compound & case & method & remark & ΔE$_{seg}$ from a substitutional site in bulk Al$_{3}$Sc (negative = attractive) [eV] \\
\hline
Cl substituting for Al at the Σ5 (210)[001] symmetric tilt grain boundary in L12 Al3Sc & substituting for Al 3.9 Å from the boundary plane, one solute atom per 1.12 nm² & DFT-r2SCAN & not checked against measurements & -0.30 \\